Simulation summary

Formula & Space group & System & Method & Remark & top zone-centre optical mode [1/cm] & lab value \\
\hline
K2TeI4 & I4/mmm & - & DFT-PBEsol & without LO-TO splitting & 138 & - \\
TlLi2AsI6 & R-3, #148 & +2% [0001] uniaxial strain & DFT-r2SCAN & without LO-TO splitting & 237 & - \\
FeSi-type RuSi & P213, #198 & +3% [001] uniaxial strain & DFT-PBEsol & without LO-TO splitting & 446 & - \\
GaIn3Sb4 & Pm, #6 & - & DFT-PBEsol & without LO-TO splitting & 201 & - \\
KSbSe2 & C2/c, #15 & - & PET-MAD-S 1.6 (machine-learned potential) & without LO-TO splitting & 218 & - \\
TiS2 & P63mc, #186 & biaxial ε∥ = +2.4%, (0001) plane & r²SCAN+D3(BJ) & without LO-TO splitting & 379 & - \\
Al3BP3Sb & P3m1, #156 & - & DFT-r2SCAN & doubtful: the k-mesh, or the interpolation on it, may be too coarse; without LO-TO splitting & 567 & - \\
Al2Zr & P6/mmm, #191 & -3% [1-100] uniaxial strain & vdW-DF3-opt2 & without LO-TO splitting & 435 & - \\
Mo6Ta4TiZr & C2/m, #12 & - & DFT-PBEsol & without LO-TO splitting & 255 & - \\
AlAg5 & P4/mmm, #123 & uniaxially strained by +1.5% along [100], zero transverse strain & DFT-r2SCAN & without LO-TO splitting & 235 & - \\
TiHfSe2Te2 & P3m1, #156 & biaxial ε∥ = +1%, (0001) plane & r²SCAN+rVV10 & without LO-TO splitting & 276 & - \\
gray As & R-3m, #166 & -1% [11-20] uniaxial strain & r²SCAN+D3(BJ) & without LO-TO splitting & 262 & unstrained As (A7, R-3m): highest zone-centre phonon 257 cm⁻¹ (A1g mode, approximate, Raman spectroscopy) \\
InNi2Y & R-3m, #166 & - & DFT-HSE06 & without LO-TO splitting & 211 & - \\
AgKF2 & R-3m, #166 & - & DFT-r2SCAN & without LO-TO splitting & 473 & - \\
Ag9Pt & P4/mmm & - & DFT-PBEsol & without LO-TO splitting & 184 & - \\
GaAl3N2P2 & P3m1 & - & vdW-DF2 & without LO-TO splitting & 658 & - \\
Y6P3TeS2 & C2/m & +1.12% shear strain between [100] and [010] & PET-OMAD-S (machine-learned potential) & without LO-TO splitting & 357 & - \\
ZnNiIrTi & I-4m2, #119 & - & SevenNet-l3i5 (machine-learned potential) & without LO-TO splitting & 193 & - \\
TiRuCu2 & P4/mmm & - & DFT-PBEsol & without LO-TO splitting & 265 & - \\
BiCa2Br & R-3m, #166 & +2% [0001] uniaxial strain & DFT-HSE06 & without LO-TO splitting & 200 & - \\
MoLaN2 & P4/mmm, #123 & - & vdW-DF-C09 & without LO-TO splitting & 593 & - \\
AlGaP2 & P3m1, #156 & [1-100]–[0001] shear strain: +2.4% & DFT-PBEsol & without LO-TO splitting & 438 & - \\
CaAl2Ga4 & I4/mmm & - & DFT-PBEsol & without LO-TO splitting & 450 & - \\
Al2InBSb4 & Amm2, #38 & - & DFT-PBEsol & without LO-TO splitting & 470 & - \\